Formula  Space group  System  Theory  Remark  Result
tetragonal BaNb4O6  P4/mmm, No. 123  r2SCAN structure  LAK + Boltzmann transport with a constant relaxation time  the same calculation in r2SCAN missed its lab check on Hall coefficients for a constant mean free path  ordinary low-field Hall coefficient R_H for B ∥ a at 295 K (negative for electrons) -3.54 ×10⁻¹⁰ m³/C; low-field ordinary Hall coefficient R_H at 295 K for B ∥ c 0.416 ×10⁻¹⁰ m³/C; orientationally averaged weak-field ordinary Hall coefficient at 295 K -2.22 ×10⁻¹⁰ m³/C
tetragonal RhHg2  P4/mmm, No. 123  -  RPBE + Boltzmann transport with electron-phonon scattering  the same calculation in r2SCAN missed its lab check on Hall coefficients for a constant mean free path  ordinary low-field Hall coefficient R_H for B ∥ a at 295 K (negative for electrons) -0.529 ×10⁻¹⁰ m³/C; low-field ordinary Hall coefficient R_H at 295 K for B ∥ c -0.568 ×10⁻¹⁰ m³/C; orientationally averaged weak-field ordinary Hall coefficient at 295 K -0.542 ×10⁻¹⁰ m³/C; 295 K Hall mobility calculated from directional means (phonon scattering only) 9.5 cm²/Vs